Simulation summary

At the r²SCAN+rVV10 level, a surface O atom (bonded to 2 Al, and to B of the adsorbate; 2.0 Å below the adsorbate-free surface's top heavy atom) beside intact adsorbed BF3 on amorphous Al2O3 with 7.2 F per nm² (coverage 0.90 per nm²) (remark: one small patch, and a learned potential made the glass; the surface is metastable, as it has a lower form; a bond of the surface opens) shows a min. O-Al bond distance of 1.83 angstrom, an O-Al bond length (max) of 2.02 angstrom and an O–B bond length to the adsorbate of 1.43 angstrom.